First-principles data

At the PBEsol level, Sb at the Si position (site 1 of 2) in monoclinic GeSi<sub>2</sub>N<sub>4</sub> (P2<sub>1</sub>/m) (25% Sb) shows an a-axis lattice constant of 8.133 Å, a b of 3.042 Å and an average bond length at the dopant site (4 nearest neighbors) of 2.058 Å.
At the LDA level, orthorhombic Cd<sub>4</sub>ZnS<sub>3</sub>Se<sub>2</sub> (Imm2) shows a wavenumber of the lowest-lying optical phonon at the Brillouin zone centre (negative if imaginary) of 35.76 cm-1.
At the PBE level, the (11-20) surface of PdNi (R-3m) (6.7 Å film) shows a density of states within about 0.2 eV of the Fermi energy of 1.675 states/eV per atom, a spin polarization ratio near the Fermi energy of -78.14 % and a largest local magnetic moment (spin contribution) of 0.927 μ_B.
At the HSE06 level, tetragonal platinum monoxide shows a calculated E<sub>g</sub>^dir of 0.996 eV.
According to r2SCAN, P at the Se position (site 2 of 2) in orthorhombic Cd<sub>2</sub>Zn<sub>2</sub>Se<sub>3</sub>Te (Pmm2) (1 in 12) (remark: doubtful: it includes the strain energy of another functional's geometry) has an energy of substitution of 1.95 eV.
According to vdW-DF2, the (010) facet of C54 titanium digermanide (Fddd) (8.5 Å film) has an E<sub>vac</sub> − E<sub>F</sub> of 4.46 eV.
According to PBEsol, the (001) facet of tetragonal K<sub>2</sub>MgH<sub>2</sub>F<sub>2</sub> (I4/mmm) (19.9 Å film) has a slab thickness between the outermost nuclei of 17.39 Å and a minimum distance between any two atoms of 1.996 Å.
At the PBE level, a (001)-oriented film of zirconium monocarbide (ZrC) (about 12 Å thick) shows an E<sub>vac</sub> − E<sub>F</sub> of 4.07 eV.
According to PBE, In2HfSiO7 (Cm) (remark: doubtful) has a hole effective mass (harmonic mean over directions) of 2.803 m_0.
According to r2SCAN, cubic TaSTe (F-43m) (remark: doubtful: it includes the strain energy of another functional's geometry) has a ΔH<sub>f</sub> of -0.77 eV atom⁻¹.
According to PET-MAD-S 1.6 (machine-learned potential), monoclinic Hf<sub>3</sub>C<sub>2</sub>N (C2/m) (remark: without LO-TO splitting) has a highest optical phonon frequency at Γ of 668 cm-1.
At the HSE06 level, neutral antisite As on the Sb sublattice in trigonal In<sub>3</sub>As<sub>2</sub>Sb (P3m1) (24-atom cell) shows a calculated gap between the highest occupied and lowest unoccupied levels of 0.119 eV.
At the PBEsol level, the (10-10) facet of rhombohedral ordered Si<sub>0.5</sub>Ge<sub>0.5</sub> (R-3m) (4.6 Å film, hydrogen-capped) shows an E<sub>surf</sub> with the bulk solid and H<sub>2</sub> molecules as reference states of 0.342 J/m2.
At the r2SCAN+D3(BJ) level, a free-standing 2D crystal of Bi2Sb2SeSTe4 shows a calculated maximum bandgap in the neighbourhood of the Fermi energy of 1.045 eV and a calculated gap between the highest occupied and lowest unoccupied levels of 1.045 eV.
According to PET-OMat-S (machine-learned potential), the (10-10) facet of NiAs-type nickel bismuthide (14.2 Å film) has a surface energy γ of 0.78 J/m2.
According to r2SCAN, the (111) facet of palladium (Pd) (6.7 Å film) has a density of states within about 0.2 eV of the Fermi energy of 2.237 states/eV per atom.